* Ca2MnI6 (P-31m), sheet, 1 layer: HSEsol magnetization M 0.56 μB per atom
* LaRhNiP2 (Cmme), Co substituting for Ni, 1 in 6: TM (remark: doubtful: it includes the strain energy of another functional's geometry) substitutional energy -0.15 eV
* Rb₂UO₄ (rubidium uranate) (I4/mmm, tetragonal), (100)-oriented surface, 8.7 Å film: GGA-PBEsol E_vac − E_CBM 2.31 eV
* Zn2GeSiAs4 (I-4): WC hole effective mass (harmonic mean over directions) 0.093 m_e
* ilmenite-type CuVO₃ (R3̄, rhombohedral), point defect Ta_Cu, 1 in 8: B3PW91 (remark: doubtful) calculated widest DOS gap near the Fermi level E_F 0.807 eV, calculated electronic gap between occupied and empty levels 0.807 eV
* Au2 Bi1 Sr2 (P4/mbm, tetragonal): optB88-vdW DOS within ~0.4 eV of E_F 0.523 states/eV per atom
* Pd1 Rh1 Sc2 (P4/mmm, tetragonal), (110)-oriented surface, 11.3 Å film: HSE06 hybrid DFT WF 3.90 eV
* Sn5Ge7 (Cm): r²SCAN+D3(BJ)-ATM DOS within ~0.4 eV of E_F 0.062 states/eV per atom
* N2 Sr1 Ti1, (100) slab, about 10 Å thick, with Zr for the outermost Ti: HISS+SOC calculated E_g 2.45 eV
* Hf3 Pd5 (P4/mmm, tetragonal), point defect Zn_Pd (site 2 of 3), 1 in 20: MS0 DOS within ~0.4 eV of E_F 0.493 states/eV per atom
* chalcopyrite ZnSnAs2 (I-42d), Au substituting for Zn, 1 in 8: rev-vdW-DF2 (remark: doubtful: it includes the strain energy of another functional's geometry) substitutional energy 1.00 eV
* Ir1 Pt1 Zr4 (P4/mcc, tetragonal), (101)-oriented surface, 4.2 Å film: HSE06 hybrid DFT DOS within ~0.2 eV of E_F 0.893 states/eV per atom
* Re1 Se8 Sn3 (Cm, monoclinic): TASK DOS within ~0.4 eV of E_F 0.274 states/eV per atom
* CaZrV2O8 (I-4m2): BEEF-vdW G_Hill 50.22 GPa, E_VRH 132.9 GPa, elastic stiffness c11 220.9 GPa, elastic stiffness c12 46.63 GPa, elastic stiffness c13 79.11 GPa, elastic stiffness c33 302.9 GPa
* MgLa2VO6 (R-3), (11-20) surface, 5.5 Å film: HSE06 hybrid DFT E_surf 0.91 J/m²
* Mo3 S9 Se1 W2, point defect V_S (q = 0) (site 8 of 9) in a sheet, 30-atom cell: GGA-PBEsol (remark: doubtful) ionization potential 5.61 eV